{"formula": "Hg4ZnTe5", "sg": "R3m", "xc": "r2SCAN+SOC", "remark": "The undoped crystal's own electrons and holes change the coefficient by 10 μV/K or more up to 10¹⁹ per cm³ at 300 K, up to 10¹⁹ at 600 K and up to 10²⁰ at 900 K, and the second set's often at heavier doping and lower temperature too. Those values, of which some even have their sign reversed, hang on the overlap, and on giving electrons and holes the same relaxation time. r2SCAN can close a real gap", "undoped conductivity over relaxation time (a, 300 K) [×10¹⁸ per Ω m s]": 0.69, "undoped conductivity over relaxation time (a, 600 K) [×10¹⁸ per Ω m s]": 1.7, "undoped conductivity over relaxation time (a, 900 K) [×10¹⁸ per Ω m s]": 3.0}